Computed values

rev-vdW-DF2 run on ZnPb3O4 in Cm finished: hole effective mass (harmonic mean over directions) = 0.504 m_0
PBE run on α-PbF2 in Pnma, (010) biaxial strain, ε = -0.5% finished: hole effective mass (harmonic mean over directions) = 1.633 m_0
LDA run on Al6AsSb5 in P3m1 finished: hole effective mass (harmonic mean over directions) = 0.186 m_0
PBEsol run on HfAl2CaO6 in P4/mmm (remark: doubtful) finished: hole effective mass (harmonic mean over directions) = 0.802 m_0
PBE run on ordered Ge0.25Si0.75 in P3m1 finished: hole effective mass (harmonic mean over directions) = 0.195 m_0
PBEsol run on Al3Se2S, 2D sheet (remark: doubtful) finished: hole effective mass (harmonic mean over directions) = 2.710 m_0
PBE run on ordered Mg0.75Zn0.25O in Imm2, [100] axis strained uniaxially by +2% finished: hole effective mass (harmonic mean over directions) = 1.950 m_0, energy relative to the unstrained structure = 1.294 meV/atom, stress along the uniaxial loading direction (positive for tension) = 1.859 GPa
r2SCAN+rVV10 run on BN in Fmm2, -2% uniaxial strain along [010] finished: hole effective mass (harmonic mean over directions) = 0.920 m_0, energy relative to the unstrained structure = 0.813 meV/atom, stress along the uniaxial loading direction (positive for tension) = -0.919 GPa